Computed values

[r2SCAN+rVV10] metal–ferroelectric–metal stack (P4mm PbTiO3 (001) film, TiN (001) electrodes, short-circuited), 17 cation planes thick, ending in TiO2, rock-salt TiN strained to fit the film, abrupt single-domain model, at the interface that the polarization points away from (remark: not checked against measurements; the electrode is strained by up to 8.1%): areal density of Ti(film)–Ti(electrode) contacts = 26.6 per nm², length of the closest film–electrode Ti···Ti contact = 3.04 Å, average Ti(film)–Ti(electrode) contact distance = 3.04 Å